First-principles data

Crystal; System; Theory; Remark; Activation barrier relative to the adsorbed reactants [eV]; E(TS) − E(separated reactants) [eV]; Reverse barrier from the adsorbed products [eV]; Effective barrier (largest energy rise from an earlier to a later state along the pathway, including desorption) [eV]
amorphous SiO2 with a surface OH concentration of 4.1 × 10¹⁴ cm⁻²; "etch step (*O)SiF3 + CHF3(g) → *OCHF2 + SiF4(g) (CHF3 breaking the last Si-O back bond; once the site has reacted with 2 HF), four-coordinate Si site, Si-F = 1.56/1.57/1.57 Å and Si-O = 1.60 Å in the initial state, 1.60 Å bond dissociates, 1.45 nm² periodic cell"; HSE06-D3(BJ)//r2SCAN+rVV10 with a CCSD(T) cluster correction; "r2SCAN+rVV10 missed its lab check on barriers; one patch of a glass that a learned potential made; one site of one small amorphous model; the saddle may be that of another motion; the surface is metastable, as it has a lower form"; 2.28; 2.03; 2.13; 2.28